DFT results

Task: estimate the hybrid DFT (HSE06) result for the (110) face of AuCu3 (space group Pmmm, no. 47) (d_slab = 6.4 Å) (remark: doubtful).
Answer: density of states within about 0.2 eV of the Fermi energy 0.220 states/eV per atom

Q: What does SG4 give for Mg4IrPtAl2 (space group P-6m2)?
A: The density of states within about 0.2 eV of the Fermi energy is 0.431 states/eV per atom.

Task: estimate the r²SCAN-L result for the (110) face of CaSc4Ga5 (space group P4/mmm, no. 123) (d_slab = 7.1 Å) (remark: doubtful).
Answer: density of states within about 0.2 eV of the Fermi energy 0.817 states/eV per atom

Q: What does DFT (LDA) give for Y4AuCu2Zn (space group R-3m, no. 166)?
A: The density of states within about 0.2 eV of the Fermi energy is 0.686 states/eV per atom.